{"compound": "KSrCaYTe4", "space_group": "R3m", "method": "r2SCAN+rVV10", "net magnetic moment [μB per atom]": 0.00}
{"compound": "LiZr3C2O2", "space_group": "R-3m", "method": "r2SCAN", "net magnetic moment [μB per atom]": 0.00}
{"compound": "Pt4B", "space_group": "P4/nmm", "method": "r2SCAN", "net magnetic moment [μB per atom]": 0.00}
{"compound": "Hf9ZrInGa3C6Sb", "space_group": "P3m1", "method": "r2SCAN", "net magnetic moment [μB per atom]": 0.00}
{"compound": "Hf4N5H2", "space_group": "P-3m1", "method": "PBEsol", "net magnetic moment [μB per atom]": 0.00}
{"compound": "Nb9C6Sb2", "space_group": "P-31m", "method": "r2SCAN", "net magnetic moment [μB per atom]": 0.00}
{"compound": "Ti7Ta2Sn2C6As2", "space_group": "R-3m", "method": "r2SCAN", "net magnetic moment [μB per atom]": 0.00}
{"compound": "Zr2Te", "space_group": "P4/nmm", "method": "r2SCAN+rVV10", "net magnetic moment [μB per atom]": 0.00}
{"compound": "AgIn8Al7O24", "space_group": "P-6m2", "method": "r2SCANh", "net magnetic moment [μB per atom]": 0.00}
{"compound": "GdCd7Zn8GeTe7Se8", "space_group": "R3m", "method": "r2SCAN+rVV10", "remark": "the magnetic order is undecided", "net magnetic moment [μB per atom]": 0.25}
{"compound": "Na3SeS2", "space_group": "P-62m", "method": "r2SCAN+rVV10", "net magnetic moment [μB per atom]": 0.00}
{"compound": "CaGdPt2", "space_group": "P4/mmm", "method": "r2SCAN", "remark": "the magnetic order is undecided", "net magnetic moment [μB per atom]": 0.00}
{"compound": "AgCo3O6", "space_group": "Cmcm", "method": "r2SCAN", "remark": "the magnetic order is undecided", "net magnetic moment [μB per atom]": 0.20}
{"compound": "Fe7Pd3", "space_group": "P4/nmm", "method": "r2SCAN", "remark": "the magnetic order is undecided", "net magnetic moment [μB per atom]": 0.00}
{"compound": "Na3Ti14N18", "space_group": "P-31m", "method": "r2SCAN", "net magnetic moment [μB per atom]": 0.00}
{"compound": "BiMg4Al5Te10", "space_group": "P1", "method": "r2SCAN+rVV10", "net magnetic moment [μB per atom]": 0.00}
{"compound": "PmTa25C26", "space_group": "R-3", "method": "r2SCAN", "remark": "4f moments left out", "net magnetic moment [μB per atom]": 0.00}
{"compound": "Nd4As3Se", "space_group": "I4/mmm", "method": "r2SCAN+rVV10", "remark": "4f moments left out", "net magnetic moment [μB per atom]": 0.00}
{"compound": "Sc6N5", "space_group": "C2/m", "method": "r2SCAN", "net magnetic moment [μB per atom]": 0.00}
{"compound": "Hf3Os2Sn2", "space_group": "I4/mmm", "method": "r2SCAN", "net magnetic moment [μB per atom]": 0.00}
{"compound": "Pt3Cu4Be16Ge", "space_group": "P-43m", "method": "r2SCAN", "net magnetic moment [μB per atom]": 0.00}
{"compound": "NaBa2Ca2B3N6", "space_group": "C2/m", "method": "r2SCAN", "net magnetic moment [μB per atom]": 0.00}
{"compound": "MnFe2HfSb(PO4)6", "space_group": "P1", "method": "r2SCAN+U", "net magnetic moment [μB per atom]": 0.00}
{"compound": "Na2Zr6C5", "space_group": "P-3m1", "method": "r2SCAN+rVV10", "remark": "the magnetic order is undecided", "net magnetic moment [μB per atom]": 0.12}
{"compound": "Lu3Co", "space_group": "Pnma", "method": "r2SCAN", "remark": "the magnetic order is undecided", "net magnetic moment [μB per atom]": 0.00}
{"compound": "La47MgNi15C", "space_group": "Cm", "method": "r2SCAN", "remark": "the magnetic order is undecided", "net magnetic moment [μB per atom]": 0.02}
{"compound": "GeSbTe3", "space_group": "R3m", "method": "r2SCAN+rVV10", "net magnetic moment [μB per atom]": 0.00}
{"compound": "Ti4In2GaC2", "space_group": "P63/mmc", "method": "r2SCAN", "net magnetic moment [μB per atom]": 0.00}
{"compound": "Sr3(BO3)P", "space_group": "P63/mmc", "method": "r2SCAN", "net magnetic moment [μB per atom]": 0.00}
{"compound": "NbMo6Se8", "space_group": "P1", "method": "PBEsol", "remark": "the magnetic order is undecided", "net magnetic moment [μB per atom]": 0.00}
{"compound": "CsCe12O24", "space_group": "P2/m", "method": "r2SCAN+U", "remark": "the magnetic order is undecided", "net magnetic moment [μB per atom]": 0.03}
{"compound": "Ba4Ga2HfTeO12", "space_group": "R-3m", "method": "HSEsol", "net magnetic moment [μB per atom]": 0.00}